| formula | case | theory | remark | result |
|---|---|---|---|---|
| gaseous CoCl2(SMe2) | name: dichloro(dimethyl sulfide)cobalt | ωB97X-D3(BJ) | - | ZPVE 2.194 eV |
| bare Cu(111) | O atom (bonded to C; one of 2 alike) of intact adsorbed CoCp(CO)2, coverage 1.14 per nm² | r²SCAN ΔSCF on r²SCAN+rVV10 geometries | its lab check passed, but had no case like this | O 1s XPS peak position on a Fermi-referenced binding-energy scale calibrated with one measured line 531.69 eV |
| CH2CHCHCH2 adsorbed on Ru(10-11) | - | RPBE//rev-vdW-DF2 | the same calculation in rev-vdW-DF2 missed its lab check on binding energies | Gibbs free energy change on adsorption (harmonic) at 200 °C and 10 Pa 0.03 eV; Gibbs free energy change on adsorption (harmonic) at 300 °C and 10 Pa 0.32 eV; Gibbs free energy change on adsorption (harmonic) at 400 °C and 10 Pa 0.61 eV |
| aqueous-phase [Cu(NH3)(H2O)2]+ | distorted T-shaped, singlet | B3LYP-D4/C-PCM with no outer waters | - | highest harmonic frequency 3839 cm-1 |